Simulation summary

According to PET-MAD-S 1.6 (machine-learned potential), the (100) facet of polar orthorhombic HfO2 (space group No. 29) (13.2 Å thick layer) has a surface energy γ of 1.56 J/m2.
At the r²SCAN level, the (010) facet of Ge1 Si1 W1 (space group No. 59) (16.0 Å thick layer) (remark: doubtful: it includes the strain energy of another functional's geometry) shows a surface energy γ of 2.08 J/m2.
According to PET-OMAD-S (machine-learned potential), the (110) facet of zircon-type ScPO4 (space group No. 141) (9.4 Å thick layer) has a surface energy γ of 0.89 J/m2.
According to GGA-PBEsol, the (100) surface of Mg3Zn2O5 (space group C2/m) (8.7 Å film) has a surface energy γ of 2.62 J/m2.
At the PET-MAD-S 1.6 (machine-learned potential) level, the (10-10) facet of Al3 Cu2 (space group No. 164) (10.8 Å thick layer) shows a surface energy γ of 1.65 J/m2.
At the LDA level, the (110) facet of Ga1 Li2 Pd1 (space group No. 216) (10.6 Å thick layer) (remark: doubtful: it includes the strain energy of another functional's geometry) shows a surface energy γ of 1.07 J/m2.
At the r²SCAN level, the (110) facet of fcc Ca (17.4 Å thick layer) (remark: doubtful: it includes the strain energy of another functional's geometry) shows a surface energy γ of 0.59 J/m2.
At the LDA level, the (111) facet of fluorite CaF2 (6.4 Å thick layer) (remark: doubtful: it includes the strain energy of another functional's geometry) shows a surface energy γ of 0.62 J/m2. Experiment gives the (111) surface of CaF2 (Fm-3m) a surface energy of 0.45 J/m² (fluorite, single crystal, (111) face, cleavage).
At the GGA-PBE level, the (10-11) surface of Mg3P2 (space group P-3m1) (12.5 Å film) (remark: doubtful: it includes the strain energy of another functional's geometry) shows a surface energy γ of 0.92 J/m2.
At the MEAM (force field) level, the (10-10) facet of Ni1 Pt1 (space group No. 166) (5.4 Å thick layer) shows a surface energy γ of 1.87 J/m2.
According to PET-OMat-S (machine-learned potential), the (100) facet of H4 K2 Pt1 (space group No. 139) (8.5 Å thick layer) has a surface energy γ of 0.22 J/m2.
According to LDA, the (010) facet of Ir1 Pt1 Si2 (space group No. 26) (18.2 Å thick layer) (remark: doubtful: it includes the strain energy of another functional's geometry) has a surface energy γ of 2.64 J/m2.